First-principles data

* Ba3Al2Ge2 (Immm): r2SCAN phonon energy below which half of the resistivity at 77 K lies 11 meV
* BaCu2SiS4 (I222, no. 23), p-type carriers: HSE06+SOC Seebeck coefficient at 600 K (doping 1e+18 per cm³) 517 μV/K, Seebeck coefficient at 600 K (doping 1e+19 per cm³) 321 μV/K, Seebeck coefficient at 600 K (doping 1e+20 per cm³) 143 μV/K, Seebeck coefficient at 600 K (doping 1e+21 per cm³) 39 μV/K
* Ca4Ti3SnSi4O20 (P-1, no. 2): r2SCAN (remark: without LO-TO splitting) highest zone-center phonon 995 cm⁻¹
* KLaPdO3 (C2/m, no. 12): r2SCAN energy above hull 0.0 meV/atom, cohesive energy 5.08 eV/atom, density 5.74 g/cm³
* CNAS (Ca3Al3NbSi2O14), at 300 kelvin: r2SCAN lattice thermal conductivity within one 100 nm grain (a) 1.7 W/(m K), lattice thermal conductivity within one 100 nm grain (b) 1.7 W/(m K), lattice thermal conductivity within one 100 nm grain (c) 2.0 W/(m K)
* CaSO4·2H2O gypsum, mobile electrons: r²SCAN+SOC highest power factor over relaxation time (300 K) 3.1 ×10¹⁰ W/(m K² s), highest power factor over relaxation time (600 K) 8.5 ×10¹⁰ W/(m K² s), highest power factor over relaxation time (900 K) 15 ×10¹⁰ W/(m K² s)
* MgZnSi2P4 (I-4, no. 82): r2SCAN (remark: signs depend on the cell's orientation) piezoelectric strain coefficient (d14) 1.4 pC/N, piezoelectric strain coefficient (d15) 0.8 pC/N, piezoelectric strain coefficient (d31) 0.7 pC/N, piezoelectric strain coefficient (d36) 1.0 pC/N
* MgV2O2F6 (P1, no. 1): r²SCAN+U and HSE06 (remark: signs depend on the cell's orientation) piezoelectric stress coefficient (e31) 0.03 C/m², piezoelectric stress coefficient (e32) 0.08 C/m², piezoelectric stress coefficient (e33) 0.00 C/m², piezoelectric stress coefficient (e34) -0.02 C/m², piezoelectric stress coefficient (e35) 0.04 C/m², piezoelectric stress coefficient (e36) -0.22 C/m²
* KSb2(PO4)(SO4)2 (P-1, no. 2), p-type carriers: r²SCAN+SOC (remark: The holes are so heavy that they may hop rather than move in bands, which the calculation assumes) Seebeck coefficient at 600 K (doping 1e+18 per cm³) 758 μV/K, Seebeck coefficient at 600 K (doping 1e+19 per cm³) 560 μV/K, Seebeck coefficient at 600 K (doping 1e+20 per cm³) 361 μV/K, Seebeck coefficient at 600 K (doping 1e+21 per cm³) 160 μV/K
* CuZn2WO6 (P1, no. 1): r²SCAN and HSE06 (remark: signs depend on the cell's orientation) piezoelectric stress coefficient (e31) -0.13 C/m², piezoelectric stress coefficient (e32) 0.47 C/m², piezoelectric stress coefficient (e33) -0.03 C/m², piezoelectric stress coefficient (e34) -0.51 C/m², piezoelectric stress coefficient (e35) 0.02 C/m², piezoelectric stress coefficient (e36) -0.55 C/m²
* PdP2O6 (C2/c, no. 15), p-type carriers: HSE06+SOC (remark: The holes are so heavy that they may hop rather than move in bands, which the calculation assumes) Seebeck coefficient at 300 K (doping 1e+18 per cm³) 805 μV/K, Seebeck coefficient at 300 K (doping 1e+19 per cm³) 606 μV/K, Seebeck coefficient at 300 K (doping 1e+20 per cm³) 408 μV/K, Seebeck coefficient at 300 K (doping 1e+21 per cm³) 207 μV/K
* skutterudite cobalt triphosphide, p-type carriers: HSE06+SOC Seebeck coefficient at 600 K (doping 1e+18 per cm³) 96 μV/K, Seebeck coefficient at 600 K (doping 1e+19 per cm³) 153 μV/K, Seebeck coefficient at 600 K (doping 1e+20 per cm³) 54 μV/K
* Cu2BeGeS4 (I-42m, no. 121): r2SCAN (remark: without LO-TO splitting) highest zone-center phonon 546 cm⁻¹
* Rb2PuO2Cl4 (C2/m): r²SCAN+rVV10 and HSE06 static dielectric constant 5.4
* NiCoF4 (Cmmm), at 600 K: r²SCAN+U lattice thermal conductivity (a) 4.9 W/(m K), lattice thermal conductivity (b) 4.4 W/(m K), lattice thermal conductivity (c) 8.1 W/(m K)
* Ho3CuGeS7 (P6_3, no. 173): r2SCAN rms displacement at 298 K (Ho, c) 0.100 Å, rms displacement at 298 K (Ho, perpendicular to c) 0.086 Å, rms displacement at 298 K (Cu, c) 0.144 Å, rms displacement at 298 K (Cu, perpendicular to c) 0.090 Å, rms displacement at 298 K (Ge, c) 0.074 Å, rms displacement at 298 K (Ge, perpendicular to c) 0.084 Å